Simulation summary

When the reaction Ca-O + H2O → Ca-OH + H-O of one molecule with one Ca-O bond in non-crystalline CaMgSi2O6 (at one 2.27 Å bond picked as typical, with the attacked Ca bonded to 6 O, and the leaving O to 1 Si and 2 Ca at angles of 117° and 135° to the bond, with the molecule beside it, before it reacts) is calculated with r2SCAN+rVV10 (remark: a learned potential made the glass; other bonds change too), the Bader charge of the attacked Ca is 1.62 e, the Bader charge of the leaving O is -1.57 e, the Bader charge of the molecule's O is -1.35 e and the Bader charge of the transferred H is 0.66 e.